{"compound": "moganite (SiO2)", "space_group": "C2/c", "system": "(001) surface, 13.7 Å film", "observed": "SiO2 (amorphous): ionisation energy 9.4 eV", "method": "HSE06@PBE", "ionization potential (IP) [eV]": 8.10}